At the HSE06 level, spinel MgO4Rh2 (Fd-3m) shows a calculated band gap of 3.1 eV.
According to r2SCAN+rVV10, NaTlTe2 (I-42d) has a net spin moment of 0.0 μ_B/atom.
According to r2SCAN, the (110) face of CsN2V (Fd-3m) has a surface energy γ of 1.2 J m⁻².
At the r2SCAN level, N8OV9 (P-6m2) shows a B0 of 349 GPa.
According to r2SCAN+rVV10, Sb3Ta5W4 (P42/mmc) has a B0 of 233 GPa.
According to r2SCAN, GaGeP (P3m1) has a net spin moment of 0.0 μ_B/atom.
According to DD-RSH-CAM, AlF5Mg (Immm) has a calculated DD-RSH-CAM minimum direct gap minus fundamental gap of 0.00 eV.
At the strained cells' stresses (r2SCAN+rVV10) level, alpha-zirconium nitride iodide (Pmmn) (temperature: 900, bands: hse06, carriers: electrons, doping: 18) shows a longitudinal elastic stiffness given to AMSET of 79 GPa.
According to Boltzmann equation in r2SCAN+D4, Ga2PtTe7V2 (P3m1) (temperature: 300) has a mean relative phonon linewidth at 300 K (dispersion-corrected r2SCAN) of 0.6 % and a fraction of the phonon thermal conductivity carried by interband tunneling at 300 K (r2SCAN BTE) of 0.59 %.
At the r2SCAN level, the (22-1) face of Ge2LiSe4Y (Cm) shows a surface energy γ of 0.3 J m⁻².
According to r2SCAN+U, delafossite silver ferrite (R-3m) has a maximum magnetic moment on an individual atom of 4.01 μ_B, a magnetic polarization J of 0.00 T and an energy of the lowest non-ferromagnetic order relative to the ferromagnetic state of -12 meV per magnetic atom.
According to r2SCAN, the (10-10) face of PdTe (palladium monotelluride) (R3m) has a surface energy γ of 0.5 J m⁻².
According to r2SCAN+rVV10, Mn6S9Sb2 (P-31m) (remark: without LO-TO splitting) has an ω_max(Γ) of 299 cm^-1.
At the r2SCAN level, the (001) face of LaO5S2Ti2Y (I4mm) shows a surface energy γ of 0.3 J m⁻².
At the Boltzmann equation in r2SCAN level, Al2N4SiZn (Pmn21) (temperature: 300, grain: 20) shows an isotropic average of the lattice thermal conductivity tensor at 300 K (Boltzmann transport, r2SCAN meta-GGA) of 65.66 W/(m·K), a lattice thermal conductivity along the least conductive direction at 300 K (BTE, r2SCAN) of 59.00 W/(m·K), a lattice thermal conductivity anisotropy ratio κ_max/κ_min at 300 K (BTE, r2SCAN) of 1.20, a mean phonon Γ/ω at 300 K (r2SCAN BTE) of 0.47 %, a fraction of the phonon thermal conductivity carried by interband tunneling at 300 K (r2SCAN BTE) of 0.33 % and a mean phonon thermal conductivity κph at 300 K and 20 nm grain size calculated with the r2SCAN functional of 8.1 W/(m·K).
At the r2SCAN level, the (103) face of Ag2GeMgS4 (I-42m) shows a surface energy γ of 0.5 J m⁻².
At the r2SCAN level, AlHf2Si2 (Immm) shows a volume of 17 Å³ per atom.
At the r2SCAN level, the (101) face of ScGe2 (scandium digermanide) (Cmcm) shows a work function φ of 4.0 eV.
According to Boltzmann equation in r2SCAN, AlPtTa (Cmcm) (remark: without scattering by electrons; metallic, and in good metals electrons carry most of the heat; the lattice part leaves out scattering by electrons, so may be too high) has a lattice thermal conductivity anisotropy ratio κ_max/κ_min at 300 K (BTE, r2SCAN) of 2.01, a lattice thermal conductivity along the least conductive direction at 300 K (BTE, r2SCAN) of 7.62 W/(m·K) and an orientationally averaged κ_lat at 300 K from r2SCAN of 10.5 W/(m·K).
According to r2SCAN, the (213) surface of Cu2SCl (I-42d) has a surface energy γ of 0.4 J m⁻².
According to HSE06, HgAlSbTe (Pmm2) has a calculated direct band gap of 0.30 eV.
At the r2SCAN level, ZnSc8Ti9N18 (C2/m) shows a volume of 10 Å³ per atom.
At the r2SCAN level, Al2As5CuSi2 (P1) shows a theoretical density of 4.24 g/cc, an E_compound − E_competing phases of 19 meV atom⁻¹ and a cohesive energy of the solid of 3.78 eV atom⁻¹.
According to r2SCAN, As2PdSi6 (R-3m) has an E_form of 0.0 eV atom⁻¹.
At the r2SCAN+U level, Ni5O8 (R-3m) shows a volume of 10 Å³ per atom.
According to r2SCAN, the (210) face of Al4NiZn (P4/nbm) (nonmagnetic calculation) has a work function φ of 4.3 eV.
At the Boltzmann equation in r2SCAN+U level, NaNi3O6 (C2/m) (temperature: 300) (remark: without scattering by spins) shows a κl,avg (300 K, phonon BTE, r2SCAN+U) of 13.85 W/(m·K), a lowest directional κL at 300 K (r²SCAN+U) of 1.68 W/(m·K) and a lattice thermal conductivity anisotropy κ_max/κ_min at 300 K (r2SCAN+U) of 11.9.
At the G0W0@r2SCAN level, InSn (P4/mmm) shows a τe at 2 eV (G₀W₀) of 9.5 fs, a hot-electron inelastic mean free path at 2 eV calculated with G0W0 of 14.2 nm, a hot-electron inelastic mean free path at 5 eV calculated with G0W0 of 3.1 nm, a G0W0 hole lifetime at 2 eV of 9.3 fs and a G0W0 hole inelastic mean free path at 2 eV of 11.6 nm.
At the r2SCAN+rVV10 level, Y4ZrN5 (I4/m) shows an E_form of -2.0 eV atom⁻¹.
According to HSE06, Sr4Sb2Se (I-42d) (carriers: both) has a min[E_CB2(k) − E_CB1(k)] for k near the CBM (HSE06) of 0.29 eV, a minimum vertical separation between the two lowest conduction bands near the CBM (HSE06, up to 5 eV) of 0.29 eV, a HSE06 hole effective mass along the lightest direction of 0.35 m_e, a largest eigenvalue of the HSE06 hole effective mass tensor of 0.73 m_e, a hole density-of-states effective mass (HSE06) of 0.37 m_e and an assured HSE06 hole DOS effective mass of 0.37 m_e.
At the r2SCAN level, LaTa2O6 (P4/mmm) shows a volume of 14 Å³ per atom.
At the r2SCAN level, the (110) face of NiRhY2 (Fm-3m) (nonmagnetic calculation) shows a surface energy γ of 1.2 J m⁻².